Compound; Space group; Case; Theory; Charge-state transition level (−/+) referenced to the VBM [eV]; Charge-state transition level (−/+) under the CBM [eV]
BBi₃O₉Te; P6₃; Sn_Bi center; HSE06; 2.39; 1.64